Formula & Symmetry & Method & Result \\
\hline
orthorhombic CsPbRhF6 & Imma, orthorhombic & r2SCAN & hole effective mass along [100] 1.9 m0; c-axis hole effective mass 2.2 m0; m_h* (∥ b) 2.4 m0 \\
orthorhombic Pd2Bi & Cmc21, orthorhombic & r2SCAN & ω_p 2.95 eV; Fermi-surface rms average of v_F 4.77 ×10⁵ m/s; resistivity–mean free path product (ρλ) 28.7 ×10⁻¹⁶ Ω m²; minimum plasma frequency 2.90 eV; plasma frequency along the direction where it is highest 3.01 eV; resistivity–mean free path product along the best axis 27.3 ×10⁻¹⁶ Ω m² \\
trigonal MgZnSeS & P3m1, trigonal & HSE06 & calculated VBM–CBM gap 3.09 eV \\
hexagonal Dy12Re5C15 & P-62m, hexagonal & r2SCAN & V/N 15.7 Å^3/atom \\
triclinic BiMgO(AsO4) & P-1, triclinic & r2SCAN & m_e* (DOS) 2.0 m0; effective density of states for electrons at T = 300 K 7.2e+19 per cm³; splitting between the lowest and second-lowest conduction bands 0.71 eV; effective mass (holes) 1.8 m0; hole DOS effective mass 3.0 m0; effective valence band density of states (300 K) 1.3e+20 per cm³ \\
tetragonal MnFe2CuN & P4/mmm, tetragonal & r2SCAN & mean imaginary part of the interband dielectric function from 800 to 2500 nm 23 \\
alpha-KAlH4 & - & r2SCAN & elastic constant C11 20.1 GPa; elastic constant C12 12.5 GPa; elastic constant C13 5.6 GPa; elastic constant C22 21.3 GPa; elastic constant C23 3.7 GPa; elastic constant C33 28.6 GPa \\
orthorhombic Ba2FeSbS5 & Pnma, orthorhombic & r2SCAN+rVV10 & hole effective mass along [100] 5.7 m0; m_h* (∥ b) 9.7 m0; c-axis hole effective mass 35 m0 \\